| compound | symmetry | case | theory | result | measured |
|---|---|---|---|---|---|
| Mo3S5SeTe2W | Pm, monoclinic | - | PBE+D3(BJ) | reciprocal of the direction-averaged inverse hole effective mass 2.405 m₀; formation energy referenced to the Pm phases of WMo3Se6Te2 and WMo3S6Te2 -6.483 meV/atom | - |
| AuCuSnBi | P3m1 | (11-20) surface, 6.7 Å film | PBE | DOS within ~0.2 eV of EF 0.532 states/eV per atom | - |
| PtSe | P42/mmc | Sb substituting for Se, 1 in 16 | r²SCAN | DOS within ~0.4 eV of EF 0.377 states/eV per atom | - |
| FeB-type SiTi | Pnma, orthorhombic | (001) facet, 5.0 Å thick | LDA | work function φ 4.5 eV | - |
| niccolite (AsNi) | - | - | PBE | unit-cell parameter a 3.658 angstrom; lattice constant c 5.041 angstrom; crystallographic density Dx 7.598 g/cm^3; mean nearest-neighbour distance 2.459 angstrom; minimum nearest-neighbour distance 2.459 angstrom | a = 3.619, c = 5.049 Å (AsNi type), density = 7.8 g/cm³ (niccolite) |
| Cl3PY2 | P4/mmm, tetragonal | S substitutional on P (S(P)), 1-in-4 replacement | PBE | ΔE_sub -2.0 eV | - |
| β-N4Si3 | - | (0001) facet, 5.8 Å thick | PBE | calculated bandgap energy 2.3 eV | bulk N4Si3 (amorphous): band gap = 5.0 eV (approximate value) |
| Y2Ru3Ni | R-3m | neutral H interstitial, 24-atom cell, from the pure elements | PBEsol | energy of formation 0.0 eV | - |